Simulation summary

Calculations on tetragonal Pt<sub>2</sub>MnZr in No. 139 with PET-OMat-S (machine-learned potential) yield a stiffness matrix element C44 of 89.29 GPa, a ν (Hill average) of 0.292, a longitudinal wave velocity of the polycrystalline aggregate of 3.933 km s⁻¹, a transverse wave speed c<sub>T</sub> in a polycrystalline solid of 2.130 km s⁻¹ and a Debye temperature from elastic wave velocities of 279.0 K.

Calculations on rhombohedral Au<sub>2</sub>NiMg<sub>4</sub> in No. 166 with PET-OMat-S (machine-learned potential) yield a stiffness matrix element C44 of 28.31 GPa, a ν (Hill average) of 0.317, a longitudinal wave velocity of the polycrystalline aggregate of 3.854 km s⁻¹, a transverse wave speed c<sub>T</sub> in a polycrystalline solid of 1.996 km s⁻¹ and a Debye temperature from elastic wave velocities of 251.8 K.